{"compound": "LaAgAu", "space_group": "P-6m2", "method": "r2SCAN meta-GGA", "real part of the dielectric constant at a wavelength of 633 nm": -7.7, "ε″(633 nm)": 7.8}
{"compound": "Y2Au3Al4Si2", "space_group": "Cmmm", "method": "r2SCAN meta-GGA", "real part of the dielectric constant at a wavelength of 633 nm": -4.0, "ε″(633 nm)": 13}
{"compound": "YPd6O8", "space_group": "Fm-3m", "method": "r2SCAN meta-GGA", "real part of the dielectric constant at a wavelength of 633 nm": 10, "ε″(633 nm)": 5.4}
{"compound": "Cr2FeNi", "space_group": "Pmmm", "method": "r2SCAN meta-GGA", "real part of the dielectric constant at a wavelength of 633 nm": 5.5, "ε″(633 nm)": 37}
{"compound": "Mg4TiZn5", "space_group": "P4/mmm", "method": "r2SCAN meta-GGA", "real part of the dielectric constant at a wavelength of 633 nm": -16, "ε″(633 nm)": 31}
{"compound": "CoRu3As8", "space_group": "P2/m", "method": "r2SCAN meta-GGA", "real part of the dielectric constant at a wavelength of 633 nm": 21, "ε″(633 nm)": 11}
{"compound": "LaBi2", "space_group": "Cmmm", "method": "r²SCAN+rVV10", "real part of the dielectric constant at a wavelength of 633 nm": 2.5, "ε″(633 nm)": 22}
{"compound": "ThCuIn", "space_group": "F-43m", "method": "r2SCAN meta-GGA", "real part of the dielectric constant at a wavelength of 633 nm": 3.9, "ε″(633 nm)": 19}
{"compound": "GdAg6O8Cl", "space_group": "Fm-3m", "method": "r2SCAN meta-GGA", "real part of the dielectric constant at a wavelength of 633 nm": 4.0, "ε″(633 nm)": 2.7}
{"compound": "La2Mg3Ga2", "space_group": "C2/m", "method": "r2SCAN meta-GGA", "real part of the dielectric constant at a wavelength of 633 nm": -4.0, "ε″(633 nm)": 25}
{"compound": "LaAgGa", "space_group": "Pmma", "method": "r2SCAN meta-GGA", "real part of the dielectric constant at a wavelength of 633 nm": 0.43, "ε″(633 nm)": 15}
{"compound": "Ba2Ag6Ga3", "space_group": "P-62m", "method": "r2SCAN meta-GGA", "real part of the dielectric constant at a wavelength of 633 nm": -11, "ε″(633 nm)": 20}